Task: estimate the HSE06, as a correction to r2SCAN+rVV10 result for the (01-1) surface plane of LiMn(CO3)2 (#2) (remark: about 1.4 eV less on a face of like energy).
Answer: ionization potential from the HSE06 hybrid functional 8.05 eV and EA (HSE06, most stable surface) 5.02 eV

Task: estimate the HSE06, as a correction to r2SCAN+rVV10 result for the (11-20) surface plane of ZnGa4As4S (#160).
Answer: ionization potential from the HSE06 hybrid functional 5.24 eV and EA (HSE06, most stable surface) 3.74 eV

Task: estimate the HSE06, as a correction to r2SCAN+rVV10 result for the (110) surface plane of CaZrGeO5 (#2).
Answer: ionization potential from the HSE06 hybrid functional 8.15 eV and EA (HSE06, most stable surface) 2.45 eV

Q: What does HSE06, as a correction to r2SCAN+rVV10 give for the (001) surface plane of tetragonal strontium molybdate?
A: The ionization potential from the HSE06 hybrid functional is 8.23 eV and the electron affinity (EA) from the HSE06 hybrid functional is 3.00 eV.

Q: What does HSE06, as a correction to r2SCAN+rVV10 give for the (10-110) surface plane of Pb4GeTe5 (#166) (remark: the crystal distorts in a learned potential)?
A: The ionization potential from the HSE06 hybrid functional is 4.58 eV and the EA (HSE06, most stable surface) is 3.61 eV.

Task: estimate the HSE06, as a correction to r2SCAN result for the (01-12) surface plane of Ba2SrTeO6 (#148) (remark: from the mean of two faces 0.7 eV apart; about 1.2 eV less on a face of like energy).
Answer: ionization potential from the HSE06 hybrid functional 5.57 eV and electron affinity (EA) from the HSE06 hybrid functional 0.29 eV

Task: estimate the HSE06, as a correction to r2SCAN+rVV10 result for the (010) surface plane of mercury zinc telluride Hg2ZnTe3 (#9).
Answer: ionization potential from the HSE06 hybrid functional 5.36 eV and EA (HSE06, most stable surface) 4.70 eV

Q: What does HSE06, as a correction to r2SCAN+rVV10 give for the (201) surface plane of RaTaO2N (#123) (remark: about 0.9 eV more on a face of like energy)?
A: The ionization potential from the HSE06 hybrid functional is 4.22 eV and the EA (HSE06, most stable surface) is 2.86 eV.

Task: estimate the HSE06, as a correction to r2SCAN+rVV10 result for the (10-10) surface plane of zinc indium gallium oxide Zn2InGaO5 (#194).
Answer: ionization potential from the HSE06 hybrid functional 7.23 eV and electron affinity (EA) from the HSE06 hybrid functional 4.13 eV

Task: estimate the HSE06, as a correction to r2SCAN+rVV10 result for the (010) surface plane of orthorhombic zinc germanium nitride (#33) (atoms: as cut).
Answer: ionization potential from the HSE06 hybrid functional 6.40 eV and electron affinity (EA) from the HSE06 hybrid functional 3.10 eV

Q: What does HSE06, as a correction to r2SCAN+rVV10 give for the (010) surface plane of CsGaS2-mC16 (#15)?
A: The ionization potential from the HSE06 hybrid functional is 5.45 eV and the electron affinity (EA) from the HSE06 hybrid functional is 1.03 eV.

Task: estimate the HSE06, as a correction to r2SCAN+rVV10 result for the (100) surface plane of calcium tin chloride CaSnCl4 (#12).
Answer: ionization potential from the HSE06 hybrid functional 7.18 eV and EA (HSE06, most stable surface) 3.43 eV

Task: estimate the HSE06, as a correction to r2SCAN result for the (100) surface plane of perovskite bismuth indate (#33) (against: GaAs).
Answer: ionization potential from the HSE06 hybrid functional 6.88 eV and electron affinity (EA) from the HSE06 hybrid functional 2.71 eV

Task: estimate the HSE06, as a correction to r2SCAN+rVV10 result for the (110) surface plane of ZnGa2GeAs4 (#121).
Answer: ionization potential from the HSE06 hybrid functional 5.27 eV and EA (HSE06, most stable surface) 4.00 eV

Q: What does HSE06, as a correction to r2SCAN+rVV10 give for the (001) surface plane of Cu2MgGeTe3S (#8)?
A: The ionization potential from the HSE06 hybrid functional is 5.10 eV and the electron affinity (EA) from the HSE06 hybrid functional is 3.91 eV.

Q: What does HSE06, as a correction to r2SCAN+rVV10 give for the (010) surface plane of magnesium mercury telluride Mg2HgTe3 (#9) (atoms: as cut)?
A: The ionization potential from the HSE06 hybrid functional is 5.45 eV and the electron affinity (EA) from the HSE06 hybrid functional is 3.38 eV.

Q: What does HSE06, as a correction to r2SCAN+rVV10 give for the (201) surface plane of titanium vanadium oxide TiV2O4 (#65)?
A: The ionization potential from the HSE06 hybrid functional is 3.87 eV and the EA (HSE06, most stable surface) is 2.52 eV.

Task: estimate the HSE06, as a correction to r2SCAN+rVV10 result for the (100) surface plane of orthorhombic lanthanum lutetium oxide.
Answer: ionization potential from the HSE06 hybrid functional 6.48 eV and EA (HSE06, most stable surface) 0.09 eV

Q: What does HSE06, as a correction to r2SCAN+rVV10 give for the (010) surface plane of tin tungstate (#52)?
A: The ionization potential from the HSE06 hybrid functional is 5.39 eV and the EA (HSE06, most stable surface) is 3.52 eV.

Q: What does HSE06, as a correction to r2SCAN+rVV10 give for the (001) surface plane of monoclinic terbium oxyhydroxide (atoms: as cut, against: GaAs) (remark: 4f levels left out)?
A: The ionization potential from the HSE06 hybrid functional is 8.62 eV and the electron affinity (EA) from the HSE06 hybrid functional is 3.06 eV.

Task: estimate the HSE06, as a correction to r2SCAN+rVV10 result for the (010) surface of Ta3O6N (Cm) (against: GaAs) (remark: a learned potential puts a cut that couldn't be used 0.17 J/m² lower).
Answer: ionization potential from the HSE06 hybrid functional 7.47 eV and electron affinity (EA) from the HSE06 hybrid functional 4.29 eV

Task: estimate the HSE06, as a correction to r2SCAN+rVV10 result for the (010) surface of Li3SbS4 (Pmn21).
Answer: ionization potential from the HSE06 hybrid functional 6.91 eV and EA (HSE06, most stable surface) 3.57 eV

Task: estimate the HSE06, as a correction to r2SCAN+rVV10 result for the (001) surface plane of ordered Mg0.2Hg0.8Te (#119).
Answer: ionization potential from the HSE06 hybrid functional 5.07 eV and EA (HSE06, most stable surface) 4.48 eV

Task: estimate the HSE06, as a correction to r2SCAN+rVV10 result for the (111) surface plane of LaAsTe (#62).
Answer: ionization potential from the HSE06 hybrid functional 4.21 eV and electron affinity (EA) from the HSE06 hybrid functional 3.78 eV